PBEsol run on HfTaN (space group P4/nmm, tetragonal), Zr substitutional on Ta, 1/8 substitution finished: density of states within about 0.4 eV of the Fermi level = 0.461 states/eV per atom
WC run on (100) Mn₂Pd₆Ag surface (space group C2/m, monoclinic), t_film = 8.2 Å (remark: not the ground state) finished: work function = 4.4 eV